DFT results

PBEsol, Reuss's bound at 300 K run on Zr3Ir2Al (space group Fd-3m) finished: bulk modulus in the Reuss approximation at 300 K calculated with the PBEsol functional = 173 GPa
PBEsol, Reuss's bound at 300 K run on LaAsO4 (space group I41/amd) finished: bulk modulus in the Reuss approximation at 300 K calculated with the PBEsol functional = 108 GPa
PBEsol, Reuss's bound at 300 K run on Cs2KRhF6 (space group Fm-3m) finished: bulk modulus in the Reuss approximation at 300 K calculated with the PBEsol functional = 33 GPa
PBEsol, Reuss's bound at 300 K run on PbMgO3 (space group R3c) finished: bulk modulus in the Reuss approximation at 300 K calculated with the PBEsol functional = 120.4 GPa